Computed values

GaAs (gallium monoarsenide) (F-43m), substitutional Si on the Ga site at the Ga core of a Lomer dislocation, Burgers vector 1/2⟨110⟩, line along ⟨110⟩, glide plane (001), core structure: 5/7 ring, one defect per 16.0 Å of line
functional: HSE06 on r2SCAN geometries
remark: the same calculation in r2SCAN missed its lab check in Si; includes the potential of a charged line, which depends on the cell; the crystal between the cell's cores is strongly sheared
binding energy to the dislocation (positive if they attract, Fermi level 0.28 eV above the valence band): 1.07 eV
binding energy to the dislocation (positive if they attract, Fermi level 0.69 eV above the valence band): 1.07 eV

SiC (carborundum) (P63mc), helium interstitial at the 90-degree Si-core basal-plane Shockley partial, 4H polytype, Burgers vector 1/3⟨1-100⟩, line along ⟨11-20⟩, glide plane (0001), core structure: glide set, with the double-period reconstruction, one defect per 12.3 Å of line
functional: DFT-r2SCAN
remark: this method missed its lab check in Si
binding energy to the dislocation (positive if they attract, charge 0): 0.59 eV

Si (elemental silicon) (Fd-3m), Re_Si at a 60-degree perfect dislocation, Burgers vector 1/2⟨110⟩, line along ⟨110⟩, glide plane (111), core structure: glide set, with a 5/7 ring and its core atoms paired along the line, one defect per 15.4 Å of line
functional: dielectric-dependent r2SCAN hybrid on r2SCAN geometries
remark: the same calculation in r2SCAN missed its lab check
binding energy to the dislocation (positive if they attract, charge -1): 0.96 eV